{"compound": "Fe adatom on bare TiN(111), Ti-terminated", "system": "without surface reaction", "method": "PBEsol", "remark": "the same calculation in r2SCAN+rVV10 missed its lab check; the slab's magnetism may be an artefact", "binding energy against the free atom (positive if bound) [eV]": 4.68}
{"compound": "a single Cu adatom on bare C54-TiSi2(001)", "system": "including any reaction with the surface", "method": "RPBE", "remark": "the same calculation in r2SCAN+rVV10 missed its lab check; may include a change of the surface itself; it reacts with the surface, and a lower structure may well be missing; the thin slab distorts; the surface is metastable, as it has a lower form", "binding energy against the free atom (positive if bound) [eV]": 3.12}
{"compound": "single Cu adatom on chlorinated monoclinic HfO2(-111), with 2.3 terminal Cl and 6.9 bridging Cl per nm²", "system": "reactive adsorption included", "method": "r2SCAN+rVV10", "remark": "this method missed its lab check; it reacts with the surface, and a lower structure may well be missing", "binding energy against the free atom (positive if bound) [eV]": 2.04}
{"compound": "one Ti adatom on unpassivated Si(100) with buckled Si–Si dimers in a p(2×2) arrangement", "system": "without surface reaction", "method": "rev-vdW-DF2", "remark": "the same calculation in r2SCAN+rVV10 missed its lab check", "binding energy against the free atom (positive if bound) [eV]": 5.41}
{"compound": "single Pd atom adsorbed on clean AlN(101̄0)", "system": "without surface reaction", "method": "r2SCAN+rVV10", "remark": "this method missed its lab check", "binding energy against the free atom (positive if bound) [eV]": 3.05}
{"compound": "single Sn adatom on α-cristobalite SiO2(101) with 4.9 F per nm²", "system": "without surface reaction", "method": "rev-vdW-DF2", "remark": "the same calculation in r2SCAN+rVV10 missed its lab check; the program warned about an electronic state", "binding energy against the free atom (positive if bound) [eV]": 0.26}
{"compound": "single Ag adatom on the Pt(111) surface", "system": "without surface reaction", "method": "r2SCAN+rVV10", "remark": "this method missed its lab check; the program warned about an electronic state", "binding energy against the free atom (positive if bound) [eV]": 3.06}
{"compound": "a single In adatom on monolayer h-BN", "system": "unreacted with the surface", "method": "PBEsol", "remark": "the same calculation in r2SCAN+rVV10 missed its lab check", "binding energy against the free atom (positive if bound) [eV]": 0.22}
{"compound": "single Sn adatom on the Mo(110) surface", "system": "without surface reaction", "method": "PBEsol", "remark": "the same calculation in r2SCAN+rVV10 missed its lab check; the program warned about an electronic state", "binding energy against the free atom (positive if bound) [eV]": 4.72}
{"compound": "a single W adatom on bare GaAs(110)", "system": "including any reaction with the surface", "method": "HSE06+D3(BJ)//r2SCAN+rVV10", "remark": "the same calculation in r2SCAN+rVV10 missed its lab check; it reacts with the surface, and a lower structure may well be missing; the program warned about an electronic state", "binding energy against the free atom (positive if bound) [eV]": 3.97}
{"compound": "single Ir adatom on β-Si3N4(10-10) with 4.5 NH2 and 4.5 NH per nm²", "system": "without surface reaction", "method": "r2SCAN+rVV10", "remark": "this method missed its lab check; an atom lies within the surface; rests on an intact structure that is metastable against reacting with the surface", "binding energy against the free atom (positive if bound) [eV]": 2.49}
{"compound": "a single Cu adatom on bare α-Al2O3(0001)", "system": "unreacted with the surface", "method": "rev-vdW-DF2", "remark": "the same calculation in r2SCAN+rVV10 missed its lab check", "binding energy against the free atom (positive if bound) [eV]": 1.07}